{"compound": "CoCuSn2", "space_group": "P-6m2", "system": "(11-20) surface plane, 4.0 Å slab", "method": "PBEsol", "surface energy per unit area [J m-2]": 1.19}
{"compound": "Bi2SSe2", "space_group": "Pnma", "system": "(010) surface plane, 8.1 Å slab", "method": "PBEsol", "surface energy per unit area [J m-2]": 0.36}
{"compound": "Zr8N2O3", "space_group": "C2/m", "system": "(110) surface plane, 11.0 Å slab", "method": "PBEsol", "surface energy per unit area [J m-2]": 2.13}
{"compound": "V3WAl2C2", "space_group": "P3m1", "system": "(11-20) surface plane, 7.3 Å slab", "method": "PET-OMAD-S (machine-learned potential)", "surface energy per unit area [J m-2]": 2.97}
{"compound": "KGeO6I", "space_group": "P312", "system": "(11-20) surface plane, 10.1 Å slab", "method": "HSE06", "surface energy per unit area [J m-2]": 0.90}
{"compound": "Ca2MnN3", "space_group": "P-1", "system": "(001) surface plane, 17.3 Å slab", "method": "r2SCAN", "remark": "doubtful", "surface energy per unit area [J m-2]": 1.10}
{"compound": "rutile SnO2", "space_group": "P42/mnm", "system": "(101) surface plane, 8.0 Å slab", "method": "r2SCAN", "surface energy per unit area [J m-2]": 1.76}
{"compound": "Y4Zn3Al", "space_group": "R-3m", "system": "(10-10) surface, 7.2 Å film", "method": "HSE06", "remark": "doubtful: it includes the strain energy of another functional's geometry", "surface energy per unit area [J m-2]": 1.30}
{"compound": "ScPdAg", "space_group": "Cmcm", "system": "(010) surface plane, 13.7 Å slab", "method": "r2SCAN+SOC", "surface energy per unit area [J m-2]": 1.72}
{"compound": "KBiSe2", "space_group": "R3m", "system": "(11-20) surface plane, 6.3 Å slab", "method": "MACE-MPA-0 (machine-learned potential)", "surface energy per unit area [J m-2]": 0.41}
{"compound": "TaCu5", "space_group": "P4/mmm", "system": "(101) surface plane, 5.2 Å slab", "method": "r2SCAN", "surface energy per unit area [J m-2]": 2.08}
{"compound": "Ni3AgSn3", "space_group": "Cm", "system": "(010) surface plane, 4.1 Å slab", "method": "r2SCAN+rVV10", "remark": "doubtful: it includes the strain energy of another functional's geometry", "surface energy per unit area [J m-2]": 1.26}
{"compound": "YScCTe", "space_group": "P63mc", "system": "(11-20) surface plane, 3.7 Å slab", "method": "r2SCAN", "surface energy per unit area [J m-2]": 0.69}
{"compound": "TiIrGe", "space_group": "Pnma", "system": "(010) surface plane, 3.9 Å slab", "method": "PBEsol", "surface energy per unit area [J m-2]": 1.90}
{"compound": "AlNbO4", "space_group": "I41md", "system": "(110) surface plane, 9.1 Å slab", "method": "HSE06", "surface energy per unit area [J m-2]": 0.90}
{"compound": "BaPtZnIn", "space_group": "R3m", "system": "(11-20) surface plane, 9.0 Å slab", "method": "r2SCAN+SOC", "surface energy per unit area [J m-2]": 0.75}
{"compound": "Y5GeTe4", "space_group": "I4/m", "system": "(001) surface plane, 12.0 Å slab", "method": "HSEsol", "remark": "doubtful: it includes the strain energy of another functional's geometry", "surface energy per unit area [J m-2]": 0.55}
{"compound": "Sr2CaIn2As4", "space_group": "C2/m", "system": "(010) surface, 8.5 Å film", "method": "PBEsol", "surface energy per unit area [J m-2]": 0.75}
{"compound": "ZrPdAg", "space_group": "I4mm", "system": "(110) surface, 4.9 Å film", "method": "rev-vdW-DF2", "remark": "doubtful: it includes the strain energy of another functional's geometry", "surface energy per unit area [J m-2]": 1.55}
{"compound": "Ti2TaRu3", "space_group": "Cmmm", "system": "(010) surface plane, 19.5 Å slab", "method": "PBEsol", "surface energy per unit area [J m-2]": 2.58}
{"compound": "Sr4RhAg", "space_group": "C2/c", "system": "(010) surface plane, 14.4 Å slab", "method": "r2SCAN", "surface energy per unit area [J m-2]": 0.40}
{"compound": "ordered Ga0.2Al0.8P0.2As0.8", "space_group": "Cm", "system": "(010) surface plane, 8.0 Å slab", "method": "r2SCAN", "surface energy per unit area [J m-2]": 0.86}
{"compound": "In3AlO6", "space_group": "P-6m2", "system": "(11-20) surface, 5.1 Å film", "method": "SevenNet-0 (machine-learned potential)", "surface energy per unit area [J m-2]": 0.97}
{"compound": "Ba2AuCu", "space_group": "Amm2", "system": "(110) surface plane, 9.7 Å slab", "method": "r2SCAN+D3(BJ)-ATM", "remark": "doubtful: it includes the strain energy of another functional's geometry", "surface energy per unit area [J m-2]": 0.57}
{"compound": "SrNi2Sb2", "space_group": "P4/nmm", "system": "(100) surface plane, 6.7 Å slab", "method": "HSE06", "remark": "doubtful: it includes the strain energy of another functional's geometry", "surface energy per unit area [J m-2]": 0.79}
{"compound": "SrAg2Zn2", "space_group": "P4/nmm", "system": "(100) surface plane, 8.9 Å slab", "method": "HSE06", "remark": "doubtful: it includes the strain energy of another functional's geometry", "surface energy per unit area [J m-2]": 0.70}
{"compound": "Ti3Cu2O", "space_group": "P4132", "system": "(001) surface plane, 5.0 Å slab", "method": "HSE06", "remark": "doubtful: it includes the strain energy of another functional's geometry", "surface energy per unit area [J m-2]": 2.10}
{"compound": "TaCrAlC", "space_group": "P63mc", "system": "(10-10) surface, 7.7 Å film", "method": "PET-OMat-S (machine-learned potential)", "surface energy per unit area [J m-2]": 2.59}
{"compound": "K2SrCd2O4", "space_group": "C2/m", "system": "(010) surface plane, 3.7 Å slab", "method": "HSE06", "surface energy per unit area [J m-2]": 0.50}
{"compound": "Zr2PtPdGa2", "space_group": "P-6m2", "system": "(11-20) surface, 11.2 Å film", "method": "PBEsol", "surface energy per unit area [J m-2]": 1.93}
{"compound": "TaMoAs2", "space_group": "P-3m1", "system": "(10-10) surface plane, 11.5 Å slab", "method": "MACE-MPA-0 (machine-learned potential)", "surface energy per unit area [J m-2]": 1.27}
{"compound": "Sc2NiAg", "space_group": "P4/mmm", "system": "(110) surface plane, 6.7 Å slab", "method": "BEEF-vdW", "remark": "doubtful: it includes the strain energy of another functional's geometry", "surface energy per unit area [J m-2]": 1.19}